{"compound": "Ti2GaN", "space_group": "R3m", "method": "DFT-LDA", "cell volume per atom [Å^3/atom]": 12.4}